Relaxed structures from a DFT study of Cu on Si's site at the 30° Shockley partial in Si (Fd-3m)

They can include metastable forms and reference structures, such as a clean host or a free molecule. Learned potentials proposed many of the starting structures, and made any amorphous part.

The defect in the dipole's cell (CuSi575, charge -1), relaxed in r2SCAN:
576
Lattice="20.5541 -18.8822 0.9265 19.5229 18.8822 -0.7957 0 0 15.3992" pbc="T T T"
Si 11.991 9.025 -0.318
Si 27.57 9.826 -0.261
Si 25.396 6.664 -0.162
Si 25.368 9.015 -0.179
Si 14.23 9.81 -0.206
Si 14.249 12.178 -0.19
Si 16.556 3.531 -0.08
Si 23.247 3.526 -0.054
Si 16.503 5.888 -0.149
Si 23.184 5.879 -0.116
Si 18.729 6.667 -0.119
Si 18.707 9.024 -0.139
Si 20.931 9.806 -0.133
Si 20.935 12.163 -0.109
Si 23.155 12.948 -0.133
Si 16.49 12.958 -0.122
Si 16.54 15.32 -0.054
Si 23.187 15.305 -0.07
Si 21.035 2.741 -0.036
Si 18.785 16.106 -0.025
Si 12.38 -0.41 0.142
Si 18.928 -0.395 0.088
Si 25.753 -0.383 0.103
Si 14.554 0.389 0.071
Si 21.135 0.386 0.076
Si 28.025 0.407 0.09
Si 12.422 -2.777 0.266
Si 25.785 -2.741 0.271
Si 28.085 -6.673 0.406
Si 10.288 -6.031 0.434
Si 10.282 -3.724 0.435
Si 30.318 -5.855 0.503
Si 30.335 -3.474 0.454
Si 8.047 -6.725 0.555
Si 5.871 -2.773 0.669
Si 32.604 -2.728 0.759
Si 5.942 -0.392 0.844
Si 3.775 0.407 0.934
Si 32.649 -0.375 1.035
Si 39.51 -0.407 1.066
Si 37.309 0.397 1.109
Si 4.056 2.761 1.157
Si 6.327 3.526 1.24
Si 6.373 5.89 1.317
Si 33.12 3.678 1.408
Si 33.156 5.995 1.467
Si 8.623 6.642 1.518
Si 28.714 6.716 1.614
Si 28.691 9.053 1.633
Si 10.873 9.834 1.58
Si 9.181 -0.622 1.715
Si 10.95 2.693 1.68
Si 31.006 2.781 1.702
Si 13.137 5.877 1.681
Si 26.522 5.885 1.749
Si 15.355 9.029 1.733
Si 13.176 3.514 1.764
Si 26.582 3.528 1.812
Si 19.849 5.88 1.815
Si 15.369 6.667 1.759
Si 22.068 6.661 1.807
Si 22.041 9.015 1.789
Si 17.588 9.811 1.781
Si 24.257 9.797 1.754
Si 24.253 12.146 1.774
Si 17.599 12.172 1.804
Si 19.83 12.954 1.824
Si 17.689 2.744 1.867
Si 24.377 2.742 1.869
Si 19.908 3.525 1.876
Si 19.875 15.312 1.891
Si 22.103 16.105 1.878
Si 15.604 -0.398 2.045
Si 22.296 -0.398 1.987
Si 11.244 0.367 2.038
Si 17.811 0.392 2.01
Si 24.506 0.388 1.962
Si 17.949 -16.115 2.084
Si 20.177 -15.322 2.069
Si 20.233 -12.964 2.145
Si 20.191 -3.529 2.117
Si 15.729 -2.752 2.13
Si 22.41 -2.75 2.126
Si 29.109 -0.404 2.139
Si 22.463 -12.182 2.164
Si 15.838 -12.126 2.195
Si 15.835 -9.785 2.226
Si 22.484 -9.822 2.196
Si 18.048 -9.01 2.189
Si 24.716 -9.046 2.245
Si 18.025 -6.661 2.179
Si 24.711 -6.684 2.227
Si 13.572 -5.902 2.241
Si 20.242 -5.882 2.171
Si 13.53 -3.549 2.192
Si 26.917 -3.538 2.228
Si 11.389 -9.06 2.347
Si 26.941 -5.9 2.306
Si 9.166 -2.882 2.326
Si 29.149 -2.743 2.33
Si 29.198 -9.858 2.404
Si 11.376 -6.723 2.37
Cu 31.149 0.593 2.423
Si 31.44 -6.668 2.465
Si 6.941 -5.955 2.499
Si 6.957 -3.617 2.543
Si 33.683 -5.895 2.646
Si 33.715 -3.525 2.703
Si 7.248 0.365 2.693
Si 35.974 -2.76 2.796
Si 2.7 -0.408 2.851
Si 0.506 0.398 2.897
Si 36.11 -0.388 2.978
Si 33.89 0.442 3.006
Si 7.474 2.704 3.148
Si 34.17 2.794 3.274
Si 32.026 6.724 3.416
Si 9.746 3.43 3.536
Si 29.832 3.714 3.518
Si 9.752 5.821 3.478
Si 11.991 9.025 3.533
Si 29.789 6.02 3.553
Si 11.988 6.645 3.579
Si 14.228 9.817 3.644
Si 27.585 9.811 3.586
Si 14.323 2.735 3.73
Si 27.699 2.751 3.733
Si 16.499 5.883 3.701
Si 23.193 5.879 3.73
Si 18.725 6.665 3.73
Si 25.405 6.668 3.678
Si 18.707 9.023 3.708
Si 25.373 9.019 3.668
Si 20.932 9.806 3.715
Si 14.241 12.189 3.658
Si 20.941 12.164 3.737
Si 23.165 12.949 3.714
Si 16.483 12.963 3.726
Si 21.041 2.741 3.81
Si 16.55 3.525 3.771
Si 23.251 3.525 3.787
Si 16.526 15.327 3.794
Si 23.208 15.308 3.774
Si 18.768 16.11 3.825
Si 18.969 -0.394 3.925
Si 25.547 -0.399 3.93
Si 21.176 0.388 3.909
Si 27.734 0.374 3.878
Si 21.264 -16.117 3.986
Si 16.864 -15.312 4.031
Si 23.508 -15.325 4.015
Si 19.064 -2.747 4.031
Si 12.229 -0.428 4.048
Si 14.444 0.386 3.951
Si 16.911 -12.953 4.102
Si 23.569 -12.966 4.092
Si 19.13 -12.17 4.079
Si 19.145 -9.813 4.111
Si 21.368 -9.033 4.118
Si 21.353 -6.676 4.105
Si 16.906 -5.887 4.105
Si 23.579 -5.899 4.136
Si 16.855 -3.535 4.054
Si 23.536 -3.542 4.074
Si 12.416 -2.773 4.123
Si 25.757 -2.749 4.113
Si 25.812 -12.193 4.159
Si 12.51 -9.829 4.243
Si 25.839 -9.826 4.184
Si 14.714 -9.022 4.161
Si 14.695 -6.674 4.155
Si 28.08 -9.049 4.302
Si 28.088 -6.672 4.259
Si 10.244 -5.912 4.291
Si 10.224 -3.551 4.298
Si 30.334 -3.482 4.305
Si 8.045 -6.725 4.406
Si 30.327 -5.861 4.364
Si 5.912 -2.793 4.51
Si 32.6 -2.716 4.629
Si 6.122 -0.431 4.631
Si 3.912 0.39 4.735
Si 30.782 0.644 4.761
Si 39.425 -0.399 4.917
Si 32.857 -0.368 4.968
Si 37.21 0.403 4.956
Si 4.076 2.753 4.995
Si 6.341 3.516 5.073
Si 33.11 3.614 5.241
Si 6.382 5.884 5.158
Si 33.129 5.951 5.318
Si 30.902 2.884 5.4
Si 8.629 6.641 5.364
Si 10.875 9.833 5.434
Si 10.924 2.679 5.545
Si 13.13 5.866 5.535
Si 28.701 6.73 5.512
Si 28.687 9.064 5.511
Si 13.163 3.499 5.618
Si 26.564 3.537 5.645
Si 26.51 5.893 5.604
Si 15.364 6.66 5.608
Si 15.354 9.024 5.578
Si 22.04 9.014 5.636
Si 17.588 9.807 5.628
Si 24.257 9.794 5.602
Si 24.249 12.143 5.627
Si 17.602 12.169 5.646
Si 17.694 2.744 5.713
Si 24.363 2.743 5.723
Si 19.911 3.526 5.722
Si 19.852 5.88 5.661
Si 22.07 6.661 5.652
Si 19.834 12.953 5.667
Si 19.882 15.313 5.728
Si 22.112 16.106 5.715
Si 28.933 -0.37 5.786
Si 17.837 0.392 5.831
Si 17.933 -16.116 5.938
Si 20.166 -15.323 5.924
Si 15.639 -0.399 5.85
Si 22.26 -0.401 5.869
Si 24.458 0.388 5.851
Si 20.227 -12.964 5.996
Si 15.817 -12.154 6.042
Si 22.458 -12.178 6.016
Si 22.483 -9.818 6.046
Si 18.036 -9.024 6.041
Si 18.015 -6.671 6.033
Si 20.233 -5.89 6.024
Si 13.536 -3.553 6.041
Si 20.182 -3.535 5.97
Si 15.735 -2.752 5.971
Si 22.399 -2.755 5.979
Si 11.092 0.348 5.989
Si 15.82 -9.805 6.076
Si 24.716 -9.04 6.097
Si 24.712 -6.677 6.076
Si 13.576 -5.904 6.084
Si 26.915 -3.522 6.076
Si 11.388 -9.062 6.173
Si 11.379 -6.726 6.172
Si 26.944 -5.888 6.154
Si 29.146 -2.704 6.154
Si 29.2 -9.859 6.253
Si 31.443 -6.669 6.324
Si 9.142 -2.872 6.304
Si 6.935 -5.959 6.354
Si 6.94 -3.622 6.421
Si 33.684 -5.891 6.505
Si 33.713 -3.517 6.571
Si 2.747 -0.404 6.636
Si 7.087 0.393 6.643
Si 35.976 -2.759 6.657
Si 0.545 0.399 6.687
Si 36.109 -0.39 6.896
Si 9.139 -0.62 6.958
Si 33.897 0.433 6.982
Si 7.445 2.722 7.018
Si 34.143 2.789 7.148
Si 9.745 5.826 7.331
Si 32.026 6.722 7.269
Si 9.732 3.439 7.391
Si 29.844 3.569 7.403
Si 29.822 5.924 7.402
Si 11.986 6.643 7.43
Si 11.993 9.022 7.383
Si 27.568 9.829 7.44
Si 16.506 5.885 7.548
Si 25.392 6.666 7.533
Si 25.366 9.017 7.52
Si 14.232 9.81 7.49
Si 14.253 12.179 7.503
Si 14.338 2.735 7.577
Si 27.662 2.767 7.582
Si 16.56 3.529 7.619
Si 23.242 3.527 7.64
Si 23.181 5.88 7.583
Si 18.732 6.666 7.579
Si 18.708 9.024 7.558
Si 20.933 9.805 7.565
Si 20.936 12.163 7.587
Si 23.156 12.947 7.565
Si 16.495 12.955 7.573
Si 16.548 15.316 7.637
Si 23.187 15.304 7.626
Si 27.821 0.418 7.705
Si 21.032 2.74 7.663
Si 18.791 16.107 7.669
Si 21.277 -16.118 7.826
Si 12.383 -0.41 7.843
Si 18.925 -0.397 7.79
Si 25.621 -0.397 7.769
Si 14.558 0.388 7.773
Si 21.131 0.386 7.776
Si 16.848 -15.317 7.886
Si 23.52 -15.328 7.853
Si 23.576 -12.968 7.934
Si 19.125 -12.175 7.93
Si 16.845 -3.535 7.907
Si 23.534 -3.538 7.923
Si 19.055 -2.75 7.884
Si 16.901 -12.958 7.954
Si 25.819 -12.198 8.003
Si 19.143 -9.817 7.961
Si 25.843 -9.828 8.031
Si 14.706 -9.029 8.012
Si 21.367 -9.034 7.968
Si 14.683 -6.68 8.007
Si 21.355 -6.676 7.955
Si 16.895 -5.889 7.957
Si 23.58 -5.896 7.985
Si 12.423 -2.777 7.966
Si 25.759 -2.749 7.965
Si 12.492 -9.814 8.094
Si 28.086 -6.665 8.107
Si 10.287 -6.031 8.135
Si 10.283 -3.723 8.135
Si 28.082 -9.046 8.15
Si 30.322 -5.842 8.208
Si 30.324 -3.45 8.153
Si 8.046 -6.722 8.257
Si 5.871 -2.774 8.365
Si 32.593 -2.713 8.507
Si 5.939 -0.392 8.535
Si 3.771 0.408 8.621
Si 39.532 -0.406 8.743
Si 37.34 0.4 8.78
Si 32.801 -0.365 8.938
Si 4.057 2.761 8.854
Si 6.327 3.527 8.938
Si 6.374 5.891 9.016
Si 33.111 3.613 9.123
Si 33.129 5.951 9.174
Si 8.624 6.643 9.217
Si 28.701 6.728 9.325
Si 28.686 9.064 9.34
Si 10.875 9.835 9.279
Si 9.178 -0.621 9.414
Si 10.951 2.692 9.38
Si 30.903 2.883 9.366
Si 13.139 5.874 9.38
Si 15.359 9.024 9.427
Si 13.177 3.512 9.463
Si 26.558 3.543 9.514
Si 19.851 5.88 9.516
Si 26.509 5.896 9.453
Si 15.371 6.663 9.456
Si 22.069 6.66 9.51
Si 22.041 9.015 9.49
Si 17.59 9.808 9.479
Si 24.257 9.796 9.455
Si 24.252 12.146 9.474
Si 17.604 12.168 9.501
Si 19.834 12.952 9.521
Si 17.692 2.744 9.569
Si 24.36 2.744 9.572
Si 19.912 3.525 9.579
Si 19.88 15.31 9.587
Si 22.106 16.105 9.575
Si 15.608 -0.398 9.748
Si 22.279 -0.4 9.701
Si 28.827 -0.377 9.695
Si 11.242 0.366 9.737
Si 17.818 0.392 9.715
Si 24.481 0.39 9.678
Si 17.955 -16.115 9.779
Si 20.181 -15.32 9.766
Si 20.235 -12.963 9.843
Si 20.184 -3.534 9.819
Si 15.73 -2.752 9.83
Si 22.401 -2.753 9.829
Si 15.818 -12.155 9.897
Si 22.465 -12.18 9.862
Si 15.821 -9.806 9.926
Si 22.485 -9.82 9.895
Si 18.037 -9.024 9.889
Si 24.718 -9.042 9.944
Si 18.017 -6.671 9.879
Si 24.709 -6.68 9.926
Si 13.572 -5.902 9.942
Si 20.234 -5.889 9.872
Si 13.53 -3.549 9.892
Si 26.905 -3.528 9.93
Si 11.388 -9.06 10.049
Si 26.941 -5.892 10.006
Si 9.164 -2.881 10.025
Si 29.129 -2.708 10.015
Si 30.89 0.62 9.968
Si 29.2 -9.856 10.103
Si 11.375 -6.722 10.071
Si 31.449 -6.664 10.164
Si 6.939 -5.953 10.201
Si 6.955 -3.615 10.243
Si 33.698 -5.906 10.347
Si 33.741 -3.54 10.411
Si 7.241 0.364 10.39
Si 36.008 -2.772 10.498
Si 2.709 -0.407 10.544
Si 0.52 0.399 10.587
Si 36.286 -0.415 10.703
Si 34.123 0.388 10.774
Si 7.472 2.703 10.847
Si 34.197 2.768 10.993
Si 32.03 6.72 11.123
Si 9.745 3.429 11.234
Si 9.751 5.819 11.176
Si 11.993 9.022 11.23
Si 29.805 3.717 11.27
Si 29.791 6.027 11.256
Si 11.988 6.642 11.277
Si 14.233 9.803 11.339
Si 27.583 9.815 11.293
Si 14.323 2.735 11.431
Si 27.668 2.768 11.442
Si 16.499 5.883 11.401
Si 23.193 5.879 11.436
Si 18.726 6.665 11.431
Si 25.405 6.668 11.391
Si 18.707 9.023 11.409
Si 25.372 9.02 11.372
Si 20.932 9.806 11.416
Si 14.254 12.169 11.355
Si 20.941 12.165 11.438
Si 23.164 12.95 11.415
Si 16.492 12.952 11.428
Si 21.045 2.742 11.517
Si 16.551 3.525 11.471
Si 23.256 3.524 11.501
Si 16.543 15.312 11.498
Si 23.207 15.308 11.475
Si 18.783 16.105 11.525
Si 18.976 -0.393 11.636
Si 25.547 -0.396 11.649
Si 21.186 0.389 11.63
Si 27.722 0.402 11.607
Si 21.27 -16.116 11.683
Si 16.88 -15.312 11.731
Si 23.512 -15.323 11.713
Si 19.064 -2.747 11.734
Si 12.227 -0.427 11.747
Si 14.443 0.386 11.651
Si 16.915 -12.955 11.803
Si 23.573 -12.964 11.79
Si 19.135 -12.171 11.778
Si 19.145 -9.813 11.811
Si 21.369 -9.032 11.817
Si 21.353 -6.675 11.805
Si 16.906 -5.888 11.806
Si 23.579 -5.897 11.836
Si 16.855 -3.536 11.755
Si 23.534 -3.54 11.776
Si 12.415 -2.772 11.822
Si 25.755 -2.747 11.822
Si 25.815 -12.19 11.858
Si 12.509 -9.83 11.943
Si 25.843 -9.822 11.882
Si 14.714 -9.024 11.861
Si 14.695 -6.675 11.854
Si 28.084 -9.043 12
Si 28.094 -6.663 11.955
Si 10.242 -5.909 11.99
Si 10.222 -3.549 11.997
Si 30.347 -3.455 11.996
Si 8.043 -6.721 12.109
Si 30.332 -5.844 12.052
Si 5.91 -2.791 12.211
Si 32.634 -2.735 12.334
Si 6.118 -0.429 12.333
Si 3.907 0.39 12.439
Si 30.955 0.614 12.427
Si 39.492 -0.407 12.632
Si 33.013 -0.402 12.677
Si 37.306 0.399 12.684
Si 4.075 2.753 12.696
Si 6.34 3.516 12.773
Si 33.14 3.613 12.947
Si 6.381 5.884 12.858
Si 33.143 5.953 13.021
Si 30.942 2.864 13.106
Si 8.628 6.64 13.062
Si 10.874 9.832 13.127
Si 10.923 2.679 13.244
Si 13.128 5.866 13.234
Si 28.713 6.719 13.227
Si 28.692 9.057 13.211
Si 13.161 3.499 13.317
Si 26.519 5.888 13.314
Si 15.363 6.659 13.309
Si 15.354 9.023 13.281
Si 22.039 9.015 13.338
Si 17.588 9.806 13.331
Si 24.256 9.795 13.305
Si 24.248 12.145 13.329
Si 17.694 2.746 13.415
Si 24.38 2.741 13.437
Si 19.911 3.527 13.426
Si 26.584 3.532 13.386
Si 19.851 5.881 13.363
Si 22.069 6.662 13.356
Si 17.604 12.167 13.353
Si 19.835 12.952 13.371
Si 19.884 15.311 13.435
Si 22.113 16.106 13.419
Si 29.033 -0.35 13.462
Si 17.834 0.394 13.533
Si 17.953 -16.113 13.64
Si 20.179 -15.317 13.623
Si 15.637 -0.399 13.55
Si 22.298 -0.396 13.589
Si 24.513 0.389 13.594
Si 20.235 -12.959 13.696
Si 22.464 -12.174 13.715
Si 15.827 -12.149 13.742
Si 22.488 -9.814 13.745
Si 18.041 -9.02 13.741
Si 18.019 -6.667 13.733
Si 20.237 -5.886 13.725
Si 13.535 -3.552 13.74
Si 20.187 -3.531 13.671
Si 15.734 -2.752 13.671
Si 22.406 -2.751 13.684
Si 11.09 0.348 13.688
Si 15.825 -9.801 13.776
Si 24.721 -9.035 13.795
Si 24.719 -6.67 13.775
Si 13.576 -5.903 13.783
Si 26.932 -3.512 13.776
Si 11.388 -9.058 13.87
Si 11.378 -6.723 13.869
Si 26.953 -5.881 13.852
Si 29.169 -2.696 13.854
Si 29.2 -9.86 13.951
Si 31.444 -6.67 14.015
Si 9.14 -2.871 14.004
Si 6.934 -5.956 14.055
Si 6.939 -3.62 14.122
Si 33.693 -5.918 14.195
Si 33.733 -3.559 14.263
Si 7.084 0.393 14.346
Si 35.987 -2.768 14.352
Si 2.755 -0.405 14.353
Si 0.557 0.396 14.416
Si 36.168 -0.403 14.586
Si 9.137 -0.619 14.658
Si 33.973 0.422 14.682
Si 7.444 2.722 14.718
Si 34.162 2.79 14.861
Si 9.744 5.826 15.031
Si 32.035 6.735 14.965
Si 9.73 3.439 15.091
Si 29.852 5.888 15.1
Si 11.984 6.645 15.129
Si 29.927 3.526 15.159
Si 14.335 2.736 15.277
Si 27.73 2.746 15.303
Si 21.279 -16.117 15.53
Si 16.859 -15.311 15.584
Si 23.521 -15.327 15.555
Si 23.575 -12.968 15.635
Si 19.133 -12.169 15.629
Si 16.847 -3.532 15.606
Si 23.553 -3.527 15.623
Si 19.057 -2.748 15.584
Si 16.912 -12.951 15.655
Si 25.818 -12.199 15.703
Si 19.149 -9.81 15.661
Si 25.842 -9.831 15.73
Si 14.711 -9.023 15.711
Si 21.373 -9.028 15.667
Si 14.686 -6.675 15.706
Si 21.364 -6.669 15.654
Si 16.897 -5.885 15.656
Si 23.592 -5.888 15.685
Si 12.496 -9.806 15.788
Si 28.08 -9.051 15.849
